Within DFT (r2SCAN), LaRhSbO6 (P312) is found to have a mean Bader charge on lanthanum atoms of 2.30 e, a mean Bader charge on rhodium atoms of 1.66 e, a mean Bader charge on antimony atoms of 3.02 e and a mean Bader charge on oxygen atoms of -1.16 e.
Mg2Cs2Po3 (C2/m) was studied in r²SCAN+rVV10, where its formation enthalpy equals -0.99 eV per atom.
Ca2Rh3PtSn4 intermetallic (P-4m2) was studied in DFT (r2SCAN), where its hyperbolic spectral bandwidth Δ(ħω) equals 0.00 eV and its ⟨ε2^inter⟩ (800–2500 nm) equals 41.
Ca3Mg5Ag (P-62m) was studied in DFT (r2SCAN), where its formation enthalpy equals -0.10 eV per atom.
the francium nickel iron fluoride FrNiFeF6 (Imma) was studied in r²SCAN+U, where its saturation magnetic polarisation Js equals 0.25 T.
Within DFT (r2SCAN), the niobium iridium germanide NbIrGe (Pnma) is found to have a density of states at the Fermi energy including spin-orbit interaction of 0.21 per eV per atom.
Within DFT (r2SCAN), Mo2Cs3O6F3 (P63/mmc) is found to have a Vzz at the Mo nucleus of 10.1 ×10²¹ V/m², an asymmetry parameter η of the Mo EFG tensor of 0.00, an absolute value of eQV_zz/h at the molybdenum nucleus of 5.36 MHz, a highest Mo NQR frequency of 1.61 MHz, a Vzz at the O nucleus of 1.86 ×10²¹ V/m² and an asymmetry parameter η of the O EFG tensor of 0.69.
Within r²SCAN+U+rVV10 shifted to the HSE06 gap, the manganese iron bromide MnFeBr4 (C2/m) is found to have a static refractive index n(0) of 1.97, a high-frequency relative permittivity of 3.88, a refractive index at a wavelength of 589 nm of 2.02, a birefringence Δn at long wavelengths of 0.065, a birefringence Δn at 589 nm of 0.074 and a νd of 27.
Within DFT (r2SCAN), the barium hafnium hydride BaHfH6 (P2/c) is found to have a hole effective mass at 6 degrees from the crystallographic a direction of 0.59 m_e, a hole mass 6° off the ab-plane normal of 1.1 m_e and a hole effective mass along [010] of 2.2 m_e.
Within DFT (r2SCAN), Ag4Al3 intermetallic (Cm) is found to have an Im ε_inter at ħω = 3 eV of 9.5 and an Im ε_inter at ħω = 5 eV of 3.4.
the gadolinium magnesium platinum germanide Gd3Mg3PtGe2 (P-62m) was studied in DFT (r2SCAN), where its magnetic moment equals 0.00 μ_B/atom.
FeLa3SrLiO8 (Amm2) was studied in r²SCAN+U, where its largest sphere-integrated spin magnetic moment equals 3.15 μ_B.